Calculated properties

tetragonal Na2FeP (P4/nmm) was studied in DFT (r2SCAN), where its magnetization M equals 0.0 μ_B/atom.
Within r2SCAN+rVV10, orthorhombic RbMnO2 (Cmcm) is found to have a bulk elastic modulus of 38 GPa.
Within r2SCAN+rVV10, monoclinic PbZrF8 (Pc) is found to have an average potential for lithium uptake down to 1.5 V of 3.86 V, a capacity for lithium uptake on discharge to 1.5 V of 238 mAh/g and a ΔV/V0 after Li uptake to a lower cutoff of 1.5 V of 30 %.
Within r2SCAN0, tetragonal lithium borofluoride (I41/a) is found to have a calculated minimum direct energy gap of 12.61 eV, a D_calc of 2.43 g/cc and a formation energy with respect to competing phases of 39 meV per atom. When LiBF4 (orthorhombic) is measured, the density is 1.967 g/cm³.
Within DFT (r2SCAN), tetragonal LiScSe2 (I-42d) is found to have a magnetization M of 0.0 μ_B/atom.
orthorhombic MnCrO3 (Pbcn) was studied in DFT (r2SCAN), where its D_calc equals 5.18 g/cc and its cohesive energy (E_coh) equals 5.23 eV atom⁻¹.
rhombohedral RbYSe2 (R-3m) was studied in DFT (r2SCAN), where its enthalpy of formation equals -2.0 eV atom⁻¹.
Within r2SCAN+U, tetragonal Sr2Fe2O5 (I-42m) is found to have a magnetization M of 0.0 μ_B/atom.